| formula | space group | case | method | result |
|---|---|---|---|---|
| NbMo2TiC2 | Pm | - | HSE06 | density of states within about 0.2 eV of the Fermi energy 0.313 states/eV per atom |
| MgScTiCSn | Pmmm | +2.25% [010] uniaxial strain | LDA | density of states within about 0.2 eV of the Fermi energy 0.584 states/eV per atom; E_strain 4.456 meV per atom; axial stress under uniaxial loading (tensile positive) 4.131 GPa |
| ordered TiSi0.5Sn0.5 | I-4m2 | keeping the Ti2AlSn lattice | rSCAN | density of states within about 0.2 eV of the Fermi energy 0.822 states/eV per atom; mean magnitude of the group velocity on the Fermi surface 3.050 10⁵ m/s |
| Al4Nb2Sc | I4/mmm | keeping the ScW2Al4 lattice | r²SCAN | density of states within about 0.2 eV of the Fermi energy 0.425 states/eV per atom |